Ti6Ni5Cu in P-1, no. 2 was studied in DFT-r2SCAN, where its avg. Bader vol. (Ti) equals 10.4 Å^3, its avg. Bader vol. (Ni) equals 16.7 Å^3 and its avg. Bader vol. (Cu) equals 16.3 Å^3.
Mn(SO4)F in C2/c, no. 15 was studied in r2SCAN+U, where its hole mass along an axis tilted 4° from [101] equals 1.6 mₑ, its hole eff. mass (b direction) equals 4.9 mₑ and its hole mass along an axis tilted 3° from [10−1] equals 5.2 mₑ.
Ag2ScInO4 in P-3m1, no. 164 was studied in r2SCAN shifted to the HSE06 gap, where its real part of the refractive index at 589 nm with the electric field perpendicular to c equals 2.29 and its refractive index for 589 nm light polarised parallel to the c-axis equals 2.18.
Ti6FeSi2 in P-62m, no. 189 was studied in DFT-r2SCAN, where its nearest-neighbour bond length d(Ti–Fe) equals 2.38 angstrom and its nearest-neighbour bond length d(Ti–Si) equals 2.67 angstrom.
Na3Sc3HfO8 in R-3m, no. 166 was studied in r2SCAN + SOC, where its spin-splitting energy ΔE (VB) equals 0.00 meV, its valence-band spin-splitting coefficient α equals 0.00 eV Å, its energy separation of the spin-split conduction bands equals 0.00 meV and its CB spin-splitting coefficient α equals 0.00 eV Å.
KNaLiBr3 in P21/m, no. 11 was studied in r2SCAN+rVV10, where its effective mass of electrons equals 0.39 mₑ.
NiCu3 in Fm-3m, no. 225 was studied in DFT-r2SCAN, where its imaginary dielectric function ε2 (interband only) at 3 eV equals 8.4 and its imaginary dielectric function ε2 (interband only) at 5 eV equals 5.3.
C9H10BrNO in Cc, no. 9 was studied in r2SCAN+rVV10, where its calculated minimum direct band gap equals 3.19 eV.
TiHg in P4/mmm, no. 123 was studied in DFT-r2SCAN, where its ħω_p equals 4.39 eV, its Fermi velocity vF (rms) equals 4.54 ×10⁵ m/s, its electrical resistivity times electron MFP equals 12.4 ×10⁻¹⁶ Ω m², its smallest principal plasma frequency equals 3.50 eV, its highest plasma frequency ωp in any direction equals 4.77 eV and its ρλ along the most favorable axis equals 10.8 ×10⁻¹⁶ Ω m².
Within DFT-r2SCAN, La5Rh2O12 in C2/m, no. 12 is found to have a calculated VBM–CBM gap of 0.3 eV.
Within DFT-r2SCAN, HoB2 in P6/mmm, no. 191 is found to have an electric field gradient Vzz at B of 0.33 ×10²¹ V/m², a (Vxx − Vyy)/Vzz at the B site of 0.00, a magnitude of e²qQ/h at the B site of 0.328 MHz and a highest nuclear quadrupole resonance frequency of boron of 0.164 MHz.
CaAl11 in I41/amd, no. 141 was studied in DFT-r2SCAN, where its ħω_p equals 5.96 eV, its Fermi velocity vF (rms) equals 7.68 ×10⁵ m/s, its electrical resistivity times electron MFP equals 11.4 ×10⁻¹⁶ Ω m², its smallest principal plasma frequency equals 5.51 eV, its highest plasma frequency ωp in any direction equals 6.78 eV and its ρλ along the most favorable axis equals 9.19 ×10⁻¹⁶ Ω m².
Mn2O(PO4) in C2/c, no. 15 was studied in r2SCAN+U, where its K/μ equals 2.14, its longitudinal elastic wave velocity (vl) equals 7.48 km/s, its sound velocity vT (shear mode) equals 4.01 km/s, its Debye velocity equals 4.48 km/s, its Debye temp. equals 590 K and its minimum lattice thermal conductivity κ_min equals 1.7 W/(m K).
Within DFT-r2SCAN, Zr4Nb2C3P3 in C2/c, no. 15 is found to have a formation energy from the elements of -1.1 eV/atom.
Within DFT-r2SCAN, Sc4ZrIr5 in P4/mmm, no. 123 is found to have a formation energy from the elements of -1.1 eV/atom.
Rb2MoBrCl6 in P1, no. 1 was studied in r2SCAN+U+rVV10, where its Mo atomic magnetic moment μ(Mo) equals 1.27 μB and its Br atomic magnetic moment μ(Br) equals -0.39 μB.